DFT results

According to r²SCAN, a near-interface In dangling bond back-bonded to two As and two O atoms at Al2O3 on In-terminated InAs(001) (1.0 Å into the InAs from interface 1, the upper cation-terminated (001) face of InAs against Al2O3, total charge +1, reaction: In-H + H on an anion → bare In + H2) (remark: one path at one site in one model; may include a change elsewhere in the stack; the reactants have a lower arrangement; not checked against measurements) has a forward activation energy of 0.04 eV and an energy of reaction (final minus initial state) of -1.20 eV.
At the HISS level, a Si dangling bond (backed by three Si) near the interface of HfSiO4 on Si(001) (0.5 Å into the Si from interface 2, the lower (001) face of Si against HfSiO4, total charge 0, reaction: Si-H → H in one of that atom's back bonds) (remark: one path at one site in one model; the same calculation in HSE06 missed its lab check) shows a forward activation energy of 1.83 eV, a reverse barrier of 0.21 eV and an energy of reaction (final minus initial state) of 1.62 eV.